First-principles data

1. isolated neutral C–Na diatomic system, lowest electronic state found, classical scattering by the repulsive part of the potential, by centre-of-mass energy: scalar-relativistic MP2 (remark: not checked against measurements) momentum-transfer cross section (at 100 eV) 1.52 Å², momentum-transfer cross section (at 300 eV) 0.775 Å², momentum-transfer cross section (at 1000 eV) 0.314 Å², momentum-transfer cross section (at 3000 eV) 0.106 Å²
2. gas-phase reaction Ru(C2H5)Cp(CO)2 + SiH3OH → Ru(OSiH3)Cp(CO)2 + C2H6, second reactant: a molecular model of a lone silanol, in its smallest model; surface modeled: silica: ωB97M-V//ωB97X-D3(BJ) Eckart tunneling factor at the highest transition state (100 °C) 2.5, Eckart tunneling factor at the highest transition state (200 °C) 1.7, Eckart tunneling factor at the highest transition state (300 °C) 1.4, Eckart tunneling factor at the highest transition state (400 °C) 1.3
3. adsorbed H atom on the Ru(10-10) surface, 1.4 H atoms/nm², most stable site: rev-vdW-DF2 largest displacement of a host atom 0.04 Å, strain energy of the host lattice 0.02 eV
4. sinoite (Si2N2O), nitrogen vacancy, charge 0, spin 1/2, about C1 symmetry, nucleus: Si with 1 O at 1.65 Å and 2 N at 1.77 Å, 2.77 Å from the atom with the most spin: HSE06 hybrid DFT (remark: a lower, rearranged state exists; the state is in doubt) net spin on the atom (in its Voronoi cell) 0.113 electrons, net s spin on the atom (in its PAW sphere) -0.006 electrons, net p spin on the atom (in its PAW sphere) 0.009 electrons, net d spin on the atom (in its PAW sphere) 0.026 electrons
5. monoclinic HfO2, oxygen-site sulfur, charge +1, spin 1/2, on the O site with 3 Hf at a mean 2.08 Å, about C1 symmetry, nucleus: O with 3 Hf at 2.06 to 2.15 Å, 3.0 Å from the atom with the most spin: HSE06 hybrid DFT (remark: this charge is never the stable one) principal ¹⁷O hyperfine value (smallest in size) -2.73 MHz, principal ¹⁷O hyperfine value (middle in size) -2.77 MHz, principal ¹⁷O hyperfine value (largest in size) -15.1 MHz, core-polarization part of the isotropic ¹⁷O hyperfine coupling 3.24 MHz
6. gas-phase reaction Ti(NMe2)3(OtBu) → Ti(NMe2)3(OH) + Me2C=CH2: CCSD(T)//PBE0-D3(BJ) (remark: not checked against measurements) reaction enthalpy at 298 K 79.1 kJ/mol
7. NH2/NH3-terminated AlN(0001) (75%/25% of top-layer Al sites) after N-H* + MoCl5 → N-MoCl4* + HCl, H2 adsorbed, 1.00 nm² cell: optB88-vdW//r2SCAN+rVV10 (remark: not checked against measurements; the polar slab has an unscreened field; the precursor's own reaction is doubtful) molecular adsorption energy (negative if bound) -0.02 eV
8. gaseous Ru(NMe2)2, name: bis(dimethylamido)ruthenium: ωB97M-V//ωB97X-D3(BJ) electronic energy of the quintet relative to the triplet 0.32 eV
9. gas-phase dissociative electron attachment e⁻ + GaMe2(NCO) → GaMe(NCO)⁻ + CH3: ωB97M-V//ωB97X-D3(BJ) (remark: not checked against measurements) thermochemical threshold energy at 0 K 1.25 eV
10. gas-phase abstraction WH2Cp2 + CH3 → WHCp2 + CH4: transition-state theory with Eckart tunneling on PBE0-D3(BJ)//ωB97X-D3(BJ) (remark: not checked against measurements; strong spin-orbit coupling is left out) log10 of the rate constant in cm³ molecule⁻¹ s⁻¹ (100 °C, high-pressure limit) -12.7, log10 of the rate constant in cm³ molecule⁻¹ s⁻¹ (200 °C, high-pressure limit) -12.6, log10 of the rate constant in cm³ molecule⁻¹ s⁻¹ (300 °C, high-pressure limit) -12.4, log10 of the rate constant in cm³ molecule⁻¹ s⁻¹ (400 °C, high-pressure limit) -12.3
11. Si3Ge in the P-4m2 structure with 2.08% substitution of Si by Sn (7.5×10²⁰ cm⁻³), ordered alloy, periodic array of neutral dopants, site beside 2 Si and 2 Ge, at the undoped r2SCAN lattice, site symmetry mm2, no spin-orbit coupling: r2SCAN meta-GGA (remark: not checked against measurements; another form is close in energy, and other methods may prefer it) band velocity relative to the undoped band's (corrected for the array's band folding, conduction band, at the level that one electron per dopant would reach) 0.99, spectral weight kept by the unfolded band (conduction band, at the level that one electron per dopant would reach) 99 %, share of the band on Sn (conduction band, at the level that one electron per dopant would reach) 2.0 %, share of the band on the replaced atom before doping (conduction band, at the level that one electron per dopant would reach) 1.5 %
12. Al3≡N• dangling bond near the Al2O3/Al0.25Ga0.75N(0001) interface, 1.1 Å into the Al0.25Ga0.75N from interface 2, the N face, (000-1), of Al0.25Ga0.75N against Al2O3, total charge 0, reaction: N• + H2 → N-H + H: r2SCAN+rVV10 (remark: one path at one site in one model; the H2 is bound to the site; the released atom ends up bonded, not free; a doubtful saddle; no saddle lies above both ends; not checked against measurements) reverse barrier 0.66 eV
13. pyridine adsorbed on a free monolayer of h-BN, coverage 0.74 per nm², intact: ωB97M-V//r2SCAN+rVV10 (remark: not checked against measurements) adsorption energy (negative if bound) -0.52 eV
14. diamond cubic Si, interstitial magnesium, charge +2, no free-carrier scattering: PBEsol (partly with r2SCAN force constants) + T-matrix and Boltzmann transport (remark: the same calculation in r2SCAN missed its lab check on dopants that give free carriers) lattice thermal conductivity at 300 K (1e17 defects/cm³) 131 W/(m K), lattice thermal conductivity at 300 K (1e18 defects/cm³) 131 W/(m K), lattice thermal conductivity at 300 K (1e19 defects/cm³) 125 W/(m K), lattice thermal conductivity at 300 K (1e20 defects/cm³) 96.0 W/(m K), lattice thermal conductivity at 300 K (1e21 defects/cm³) 49.9 W/(m K)
15. amorphous HfO2 on amorphous Al2O3, Hf atom (bonded to 6 O at 1.99 to 2.71 Å; 3.6 Å from the defect's centre; 0.7 Å into the amorphous HfO2 from the interface) at an O vacancy (charge +2; 4.1 Å into the amorphous HfO2 from the interface) in a stack: r2SCAN ΔSCF on HSE06 geometries (remark: atoms' shifts narrowly missed their lab check; one small model of the interface; the frozen core made Hf's shifts 21% too large in test molecules) core-level Hf 4f binding-energy shift (relative to the mean line inside the amorphous HfO2 without the defect) 0.92 eV
16. α-Al2O3 [R-3c], Ge on Al's site next to a vacancy of O, charge -2, spin 1/2, about C1 symmetry, nucleus: Al with 5 O at 1.78 to 2.19 Å, 2.36 Å from the atom with the most spin: PBEsol on HSE06 geometries (remark: the isotropic part lacks core polarization) isotropic ²⁷Al hyperfine coupling a 105 MHz, axial ²⁷Al hyperfine coupling b (A∥ = a + 2b) 5.76 MHz
17. amorphous In-Ga-Zn-O (In:Ga:Zn = 4:1:1), In atom (neighbours O at 2.04, 2.08, 2.15, 2.17 and 2.19 Å; nearest metal Ga at 2.99 Å; 4.38 Å from the defect) at an O vacancy holding one H (charge 0; as H on metal; the missing O was bonded to 2 In, 1 Ga and 1 Zn; nearest metals Zn at 1.9 Å, In at 1.9 Å, Zn at 2.7 Å, In at 2.7 Å and In at 3.5 Å): r2SCAN meta-GGA (remark: not checked against measurements; a learned potential made the glass; it may ionize in a larger cell; this method's Ga and In couplings were 30 to 70% too small in two measured radicals; the isotropic part lacks core polarization; this form is never the stable one in HSE06) isotropic ¹¹⁵In hyperfine coupling 67.7 MHz, principal ¹¹⁵In hyperfine value (smallest in size) 66.4 MHz, principal ¹¹⁵In hyperfine value (middle in size) 66.6 MHz, principal ¹¹⁵In hyperfine value (largest in size) 70.1 MHz
18. reaction Mo((CH3)3CN)2(N(CH3)2)2(g) → Mo(s) + 2 CH3C(CH2)CH3(g) + 2 CH3NCH2(g) + 2 H2(g) + N2(g): ωB97M-V with measured sublimation enthalpies (remark: this method missed its lab check) reaction enthalpy at 298 K 1.66 eV
19. Co at the (114)[1-10] Σ9 STGB of bcc W, substituting for W, 1.17 solute atoms per nm²: r2SCAN meta-GGA shortest Co-W distance 2.48 Å, Bader charge of the Co solute -0.59 e, expansion normal to the boundary, relative to the clean one -0.10 Å
20. an O vacancy near the interface of amorphous Al2O3 on amorphous In3GaZn2O8, 2.1 Å into the amorphous Al2O3 from interface 2, at a site bonded to 2 Al: r2SCAN meta-GGA (remark: one site in one model; not converged with the cell's size; a lower structure may be missing; the same calculation in HSE06 missed its lab check) effective correlation energy U (charge +1) -1.21 eV
21. 4H-SiC(0001), with one OH on each top Si atom, after replacing 12.2 OH per nm² by F, removal of one surface atom as SiF4(g), 0.98 nm² cell: RPBE//r2SCAN+rVV10 (remark: not checked against measurements; a rebuilt layer, which a real surface needn't reach; an upper bound; on the hexagonally stacked one of this polytype's two terraces; the starting surface has a lower form) removal energy (at the easiest site found, with any ligands taken from the surface) 7.59 eV
22. TiAl3 [I4/mmm], vacancy-assisted silver migration, on Al's site, paired with a vacancy of Al: r2SCAN meta-GGA (remark: not checked against measurements; activation energies built on it missed their lab check) migration barrier (within the (001) plane) 1.24 eV, upper bound on the migration barrier (in all three dimensions) 1.92 eV, top of the highest hop in which the guest moves (above the lowest guest-vacancy pair) 1.24 eV
23. isolated slab with 6 metal-atom layers built from bulk ferroelectric Pca21 Hf0.5Zr0.5O2 in the (001) orientation, polar axis c, Hf and Zr in alternate planes, with 2 HF taken up on each face per 26 Å² cell, faces named by its polarization as cut: HSE06 on r2SCAN+rVV10 geometries (remark: not checked against measurements; the film left that phase as it relaxed, and what it became depends on the search; sensitive to the arrangement of H; the k-mesh can miss a band edge) ionisation energy (polarization's positive face) 7.30 eV, ionisation energy (polarization's negative face) 7.30 eV, electron affinity (polarization's positive face) 1.68 eV, electron affinity (polarization's negative face) 1.68 eV, theoretical band gap (counting any surface states) 5.6 eV
24. isolated slab with 5 metal-atom layers built from bulk ferroelectric Pca21 ZrO2 in the (111) orientation, polar axis c, with 1 × (O replaced by 2 F) on each face per 46 Å² cell: r2SCAN on r2SCAN+rVV10 geometries (remark: not checked against measurements) energy of the crystal that it was cut from relative to the bulk monoclinic (P21/c) phase 50.0 meV per cation
25. NiSi(010) slab with one W atom substituted at the Si site 1.6 Å below its Ni/Si-terminated surface, axes b < a < c: rev-vdW-DF2 (remark: this method missed its lab check on pure metals; a host atom moved far off its site; metastable, as a structure with a displaced host atom lies lower) substitution energy (W taken from solid W, Si returned to solid Si) 2.11 eV, segregation energy (from the like site 5.0 Å deep, negative if this site is favored) -1.12 eV
26. Rh [Fm-3m], unsupported (100) film with a thickness of 0.76 nm, made, 4 atomic layers, 300 K, current along [011]: r2SCAN meta-GGA (remark: not checked against measurements; magnetic here, unlike the bulk, perhaps spuriously; functionals differ widely on its moments) ballistic conductance per width 17.0 G₀/nm, ballistic conductance per cross-sectional area 1.73 ×10¹⁵ S/m², ratio to the bulk's ballistic conductance per area 0.749, ratio to the bulk's conductivity (at the same constant relaxation time) 0.564, share of the ballistic conductance in the majority spin channel 39 %
27. gaseous MoOBr⁺, triplet, cation of: bromooxomolybdenum: ωB97X-D3(BJ) harmonic wavenumber (mode 1 of 3 in ascending order) 153 cm-1, harmonic wavenumber (mode 2 of 3 in ascending order) 353 cm-1, harmonic wavenumber (mode 3 of 3 in ascending order) 1165 cm-1
28. alpha-Ga2O3, gallium-site tantalum, charge +2, no free-carrier scattering, 1e20 defects/cm³: HSE06 (partly with r2SCAN force constants) + T-matrix and Boltzmann transport (remark: the same calculation in r2SCAN missed its lab check on dopants that give free carriers) mean phonon-defect scattering rate from the mass change alone (1.5 THz) 0.92 ns⁻¹, mean phonon-defect scattering rate from the mass change alone (2 THz) 4.5 ns⁻¹, mean phonon-defect scattering rate from the mass change alone (3 THz) 99 ns⁻¹, mean phonon-defect scattering rate from the mass change alone (4 THz) 60 ns⁻¹, mean phonon-defect scattering rate from the mass change alone (6 THz) 42 ns⁻¹, mean phonon-defect scattering rate from the mass change alone (8 THz) 39 ns⁻¹
29. gaseous InMe(dmae), name: (2-dimethylaminoethoxo)(methyl)indium: PBE0-D3(BJ)//ωB97X-D3(BJ) (remark: not checked against measurements) vertical ionization energy 6.48 eV, adiabatic ionization energy 5.46 eV, vertical electron affinity 0.65 eV, adiabatic electron affinity 1.24 eV, anion vertical detachment energy 1.63 eV
30. gas-phase dissociative electron attachment e⁻ + GaMe3(NH3) → GaMe2(NH3) + CH3⁻: B2GP-PLYP-D3(BJ)//ωB97X-D3(BJ) (remark: not checked against measurements) thermochemical threshold energy at 0 K 3.36 eV
31. reaction Ru(C6H6)(chd)* → Ru(chd)* + C6H6* on Al-terminated RuAl(100), chd: 1,3-cyclohexadiene: RPBE//rev-vdW-DF2 (remark: only an estimate, as no saddle converged) energy of the transition state relative to the gas-phase reactant 1.85 eV
32. low-density a-InGaZnO4 model with ρ = 5.24 g·cm⁻³, O atom (bonded to 1 In, 1 Ga and 1 Zn; 2.85 Å from the defect) at an O vacancy holding two H (charge +2; as one H on metal and a hydroxyl; the missing O was bonded to 2 Ga and 1 Zn; nearest metals Ga at 1.7 Å, Ga at 1.9 Å, In at 4.0 Å, Ga at 4.0 Å and Zn at 4.2 Å): HSE06 on r2SCAN geometries (remark: such values missed their lab check; a learned potential made the glass) quadrupole coupling C_Q of ¹⁷O 5.49 MHz